First-principles data

r²SCAN on HSE06 geometries gives Au in an interstitial position (Au_{i}) in β-silicon nitride [P6_3/m] (charge 0, spin 1/2, about C3h symmetry, nucleus: N with 3 Si at 1.73 to 1.74 Å, 5.42 Å from the atom with the most spin, mean of 6 alike) a ¹⁴N nuclear quadrupole coupling constant of -2.31 MHz and a net spin within the atom's Voronoi cell of 0.003 electrons.